Calculated properties

compound; space group; system; method; remark; result
AlMo5O9; P-3; transition: Néel; HSE06 fit to orders; -; "mean-field Néel temperature T_N from HSE06 energy mapping 2447 K; θ_CW (HSE06, fit to magnetic configurations) -2859 K; magnon band width W_mag (HSE06 fit to spin configurations) 434 meV; spin-wave velocity v_sw from exchange constants fitted to magnetic orders in HSE06 115.8 km s⁻¹"
InRuO4; P21/c; -; r2SCAN; -; "stabilisation energy of spiral magnetic order with respect to the lowest-energy collinear order 0.0 meV per magnetic atom; share of the cost of twisting the spins removed by exchange frustration 40 %; spin-spiral turn angle between the closest neighbors that turn, measured from collinear alignment 0.00 °; magnitude of the spin-spiral wave vector q 0 ° per nm"
V3PdAu2; C2/m; -; r2SCAN; -; magnetic moment 0.00 μB/atom
TiWN2; P63/mmc; -; r2SCAN; -; calculated band gap E_g 0.00 eV
Mg2MnSnO6; P-1; -; r2SCAN+U+rVV10; -; calculated lowest direct bandgap 2.83 eV
Be13C5N2; R3m; -; r2SCAN; -; atomic volume 6.8 Å³ per atom
Th2BC; Cmcm; -; r2SCAN; -; magnetic moment 0.00 μB/atom
half-Heusler TiPdSb; -; -; r2SCAN; the magnetic order is undecided; magnetic moment 0.00 μB/atom